## H-decorated interface (8.1 H/nm²) between two L1_2-phase Al3Sc(111) crystals, bottom-up layer sequence, 0° between close-packed rows, leads aligned with one another
r2SCAN meta-GGA results
remark: an idealized interface; a lower structure may exist
average QTAIM (Bader) charge of the interlayer H atoms: -0.98 e
minimum H–Al separation: 1.80 Å
minimum H–Sc separation: 1.86 Å